Simulation summary

Compound  Space group  Method  Remark  E_f [eV atom⁻¹]
orthorhombic RhIr3  Cmmm  hybrid DFT (HSE06)  -  0.0
cubic ZrPdNiSn  F-43m  RPA@r2SCAN  -  -0.7
ZrTa2GaC2  P63mc  SCAN  doubtful: it includes the strain energy of another functional's geometry  -0.7
WSTe  P-6m2  DFT (LDA)  doubtful: it includes the strain energy of another functional's geometry  -0.4
NbCdI4  C2/m  rVV10  -  -0.7
HfAgZn2  Fm-3m  PBEsol+SOC  -  -0.1
tetragonal Co2PtNi  I4/mmm  rMS-RPBEl  doubtful: it includes the strain energy of another functional's geometry  -0.1
Zn2GeSiN4  I-4  DFT (r2SCAN)  -  -0.6